c-boron nitride, defect pair of a Mg atom occupying a B lattice site and a B monovacancy (Mg(B)–V(B)), charge -1, spin 1/2, about C1 symmetry, nucleus: B with 4 N at 1.51 to 1.58 Å, 1.51 Å from the atom with the most spin by r²SCAN on HSE06 geometries (remark: the ground state is unsure; in a test radical the isotropic part was over 25% off the all-electron value) → isotropic component of the boron-11 hyperfine interaction -19.5 MHz, dipolar hyperfine coupling T of ¹¹B (A∥ = a_iso + 2T) 2.29 MHz